compound; symmetry; case; functional; remark; result
AlIr; Pm-3m; randomly distributed Ir_Al substitutional defects, concentration 12% on the aluminum sublattice, 6.1 per 100 sites overall; PBEsol; a cell changed shape, which a film might not allow; "typical spacing from one aluminum atom to the closest other aluminum atom 2.89 Å; typical interatomic distance from aluminum to the closest iridium atom 2.54 Å; typical spacing from one iridium atom to the closest other iridium atom 2.73 Å"
AlNi; Pm-3m; randomly distributed Al vacancies, concentration 24% on the aluminum sublattice, 11.8 per 100 sites overall; PBEsol; "many defects may have changed form on relaxing; not fully relaxed"; "typical spacing from one aluminum atom to the closest other aluminum atom 2.72 Å; typical interatomic distance from aluminum to the closest nickel atom 2.39 Å; typical spacing from one nickel atom to the closest other nickel atom 2.63 Å"
Ir; Fm-3m; randomly distributed Al_Ir substitutional defects, c = 5.8/100 per lattice site; PBEsol; -; "typical spacing from one aluminum atom to the closest other aluminum atom 3.46 Å; typical interatomic distance from aluminum to the closest iridium atom 2.68 Å; typical spacing from one iridium atom to the closest other iridium atom 2.69 Å"